DFT results

PtSi3P2 [P1, triclinic], substitutional selenium on the phosphorus site (SeP), site 1a at 0.44 0.68 0.33, in the growth that favours it most by r²SCAN with HSE06 band edges (remark: further charges may be stable) -> formation energy in the +1 charge state with the Fermi level at the valence band maximum 0.11 eV, formation energy in the 0 charge state with the Fermi level at the valence band maximum 1.12 eV
wurtzite gallium antimonide [P63mc, hexagonal], substitutional magnesium on the gallium site (MgGa), in the growth that favours it most by r²SCAN+rVV10 with HSE06 band edges -> formation energy in the 0 charge state with the Fermi level at the valence band maximum 0.60 eV, formation energy in the -1 charge state with the Fermi level at the valence band maximum 0.63 eV
MgHg2S3 [Cmc21], (110) surface, ending in HgS over HgS, from the bulk band edges by r²SCAN+rVV10 -> ionization potential (IP) 5.54 eV
wurtzite gallium(III) nitride, arsenic–vacancy defect pair (AsN–VN) by HSE06 -> net magnetic moment of the defect with charge +3 0 μB, net magnetic moment of the defect with charge +1 0 μB, net magnetic moment of the defect with charge 0 1 μB, net magnetic moment of the defect with charge -1 0 μB
DyMoO4Cl [C2/m, monoclinic], substitutional fluorine on the oxygen site (FO), site 8j at 0.2 0.31 0.15 by r²SCAN with HSE06 band edges -> N_unpaired (q = +1) 0.00, N_unpaired (q = 0) 1
Ni15CuAl4 [P4/mmm, tetragonal], neutral nickel vacancy (VNi), site 4i at 0 0.5 0.1, Ni-rich by r2SCAN -> unrelaxed formation energy E_f 1.64 eV, net magnetic moment change Δμ -0.6 μB
ordered Hf0.5Zr0.5O2 [Pc, monoclinic], gallium–tungsten defect pair (GaHf–WHf), an ordered alloy by HSE06 (remark: a level of Ga_Hf–W_Hf may be missing) -> metastable transition level ε(2−/3−) measured from the VBM 5.17 eV, metastable transition level ε(2−/3−) measured down from the CBM 0.41 eV, metastable transition level ε(5−/6−) measured from the VBM 5.29 eV, metastable transition level ε(5−/6−) measured down from the CBM 0.29 eV
α-lanthanum sesquisulfide, substitutional magnesium on the lanthanum site (MgLa), site 4c at 0.26 0.25 0.96 by r²SCAN+rVV10 with HSE06 band edges -> ZPL energy for electron capture by the 0 charge state 0.97 eV, lattice relaxation energy for electron capture by the 0 charge state 0.44 eV, mean phonon energy ħω for electron capture at q = 0 27 meV, lower limit of the Huang-Rhys parameter for electron capture at q = 0 16.7, classical electron capture barrier for charge state 0 0.16 eV, emission peak energy for radiative electron capture in charge state 0 0.53 eV
zinc-blende ZnSe [F-43m, cubic], substitutional iron on the zinc site (FeZn) by r²SCAN with HSE06 band edges -> ZPL energy for electron capture by the +1 charge state 1.66 eV, lattice relaxation energy for electron capture by the +1 charge state 0.22 eV, mean phonon energy ħω for electron capture at q = +1 24 meV, lower limit of the Huang-Rhys parameter for electron capture at q = +1 8.9, classical electron capture barrier for charge state +1 2.42 eV, emission peak energy for radiative electron capture in charge state +1 1.44 eV
β-LiAsSe2, lithium antisite on the arsenic site (LiAs) by HSE06 (remark: further charges may be stable) -> transition level ε(2+/0) measured from the VBM 0.41 eV, transition level ε(2+/0) measured down from the CBM 0.88 eV, transition level ε(0/2−) measured from the VBM 1.01 eV, transition level ε(0/2−) measured down from the CBM 0.28 eV
BiInO4 (010) [P2/c, monoclinic], 2 O termination above In by r2SCAN -> outward displacement of the outermost O atoms relative to the slab centre 0.04 Å
wurtzite beryllia [P63mc, hexagonal], vacancy–hydrogen defect pair (V_O–H_i) by r2SCAN -> transition level ε(−/3−) measured from the VBM 7.66 eV
Y3ScO6 [Cmc21, orthorhombic], yttrium antisite on the scandium site (YSc), in the growth that favours it most by r²SCAN with HSE06 band edges -> energy of defect formation with the Fermi level at the gap centre 0.38 eV
anti-bixbyite magnesium nitride, substitutional aluminum on the magnesium site (AlMg) by r²SCAN with HSE06 band edges -> transition level ε(+/0) measured from the VBM 2.72 eV, donor ionization energy (+/0) 0.03 eV
CaFe5O7 (001) [Cmcm, orthorhombic], O termination above Fe and, on the other side, Fe termination above O by r²SCAN+U -> mean E_surf 1.22 J/m^2, bulk CBM minus lowest unoccupied surface-state energy 0.17 eV, directionally averaged mean tensile surface stress f -0.9 N/m
K4Ge(P2S6)2 (001) [C2/c, monoclinic], KS termination above 2 S, from the bulk band edges by HSE06 -> ionization potential (IP) 6.05 eV
Li2FeBr4 (110) [Cmmm, orthorhombic], half a plane of Li termination above 2 Br by r²SCAN+U -> E_surf 0.18 J/m^2
Gd0.5Lu1.5O3 [Ia-3, cubic], random solid solution by r2SCAN -> site-averaged size of the atomic-sphere spin moment on gadolinium 6.84 μB
SrIrTeO6 [P312], (10-11) surface, ending in O over O and Te, from the bulk band edges by r2SCAN -> ionization potential (IP) 5.44 eV
YCr6Ge6 (100) [Amm2, orthorhombic], Ge termination above 3 Cr by r2SCAN -> E_vac − EF 4.95 eV
h-boron nitride, substitutional silicon on the nitrogen site (SiN) by DD-RSH-CAM -> transition level ε(3+/+) measured from the VBM 0.84 eV, transition level ε(3+/+) measured down from the CBM 5.89 eV, transition level ε(+/0) measured from the VBM 3.20 eV, donor ionization energy (+/0) 3.54 eV, acceptor ionization energy (0/−) 3.66 eV, transition level ε(0/−) measured down from the CBM 3.08 eV [expt.: BN (h-BN, P63/mmc): defect level below the conduction band = 1.2 eV (film, for Si, donor, approximate, measured above 700 K, temperature-dependent resistivity)]
Ba4PtTi2O10 [Cmce, orthorhombic], oxygen vacancy (VO), site 8f at 0 0.23 0.35, in the growth that favours it most by r²SCAN with HSE06 band edges (remark: further charges may be stable) -> energy of defect formation with the Fermi level at the gap centre 2.35 eV
Nb6Fe7 mu phase, neutral iron vacancy (VFe), site 3a at 0 0 0, Fe-rich by r2SCAN -> unrelaxed formation energy E_f 2.64 eV, net magnetic moment change Δμ 3.7 μB
C12H10N2O4SZn [C2/c], (001) surface, ending in O over O and ZnS, from the bulk band edges by r²SCAN+rVV10 -> ionization potential (IP) 7.63 eV
ZrVO4 [P2/c], (001) surface, ending in O over O and ZrV by r²SCAN+U -> theoretical band gap energy at the crystal face 1.13 eV
cadmium cyanamide [R-3m, rhombohedral], substitutional yttrium on the cadmium site (YCd), in equilibrium with the phases into which the crystal would decompose by r²SCAN with HSE06 band edges -> energy of defect formation with the Fermi level at the gap centre 0.30 eV
chalcopyrite silver indium diselenide (102) [I-42d, tetragonal], AgInSe2 termination above AgInSe2 by r²SCAN+rVV10 -> azimuthally averaged tensile surface stress 0.4 N/m
Ba2ZnBi2 [Ibam, orthorhombic], zinc antisite on the bismuth site (ZnBi) by DD-RSH-CAM -> transition level ε(+/0) measured from the VBM 0.38 eV, donor ionization energy (+/0) 0.20 eV, acceptor ionization energy (0/−) 0.49 eV, transition level ε(0/−) measured down from the CBM 0.08 eV
wurtzite aluminum nitride [P63mc, hexagonal], carbon–gallium defect pair (CN–GaAl) by HSE06 (remark: C_N–Ga_Al(+5) may not be converged) -> transition level ε(5+/+) measured from the VBM 0.40 eV, transition level ε(5+/+) measured down from the CBM 5.20 eV
strontium disulfide [I4/mcm, tetragonal], substitutional nitrogen on the sulfur site (NS) by r²SCAN with HSE06 band edges -> emission FWHM at 300 K for electron capture in charge state 0 0.47 eV
Cu2GaBS4 [I-4, tetragonal], substitutional nitrogen on the sulfur site (NS) by r²SCAN with HSE06 band edges (remark: further charges may be stable) -> N_unpaired (q = 0) 1, N_unpaired (q = -1) 0.00
defect chalcopyrite HgAl2Se4, substitutional magnesium on the aluminum site (MgAl), site 2c at 0 0.5 0.25 by r²SCAN with HSE06 band edges -> ZPL energy for electron capture by the 0 charge state 1.75 eV, lattice relaxation energy for electron capture by the 0 charge state 0.64 eV, mean phonon energy ħω for electron capture at q = 0 23 meV, lower limit of the Huang-Rhys parameter for electron capture at q = 0 27.6, classical electron capture barrier for charge state 0 0.49 eV, emission peak energy for radiative electron capture in charge state 0 1.11 eV